Simulation summary

Compound & Space group & Functional & Density [g/cm³] & Energy above competing phases [meV/atom] & Cohesive energy [eV/atom] \\
\hline
N5 Si1 Th2 Y1 & P-4c2, #116 & r²SCAN & 8.87 & -25 & 6.72 \\